Compound  Space group  Case  Functional  Remark  Result
BaTiO3  Amm2  Ir_Ti, 12.5% Ir  GGA-PBEsol  -  net spin moment of the cell 1 μB; largest spin moment on one atom 0.450 μB
TaNb2VN4(11-20) surface  P-6m2  4.3 Å film  r²SCAN  doubtful: it includes the strain energy of another functional's geometry  surface energy 3.21 J/m2
Nb2PdAl3  P6_3/mmc  Ti_Nb, 1 in 12  GGA-PBEsol  -  density of states within about 0.4 eV of the Fermi level 0.503 states/eV per atom
Sc3Ir2NiSn3  P-62m  -  vdW-DF-cx  doubtful: it includes the strain energy of another functional's geometry  formation energy -0.81 eV/atom